Q: What does dielectric-dependent range-separated hybrid r²SCAN give for S-substitutional Pt in freestanding ML 1T-SnS2 (remark: one charge is never the lowest in HSE06 (negative U); such values missed their lab check)?
A: The (+1/+2) CTL above the VBM is 1.45 eV, the (+1/+2) CTL below the CBM is 2.13 eV, the (+2/+1) charge transition level relative to the vacuum level is -6.57 eV, the (0/+1) CTL above the VBM is 0.85 eV, the (0/+1) CTL below the CBM is 2.73 eV and the (+1/0) charge transition level relative to the vacuum level is -7.17 eV.